{"compound": "Cd2Pb2AsP2Sb", "space_group": "C2", "method": "r2SCAN meta-GGA", "remark": "without LO-TO splitting", "highest phonon wavenumber at q = 0 (without LO–TO splitting) [cm^-1]": 280}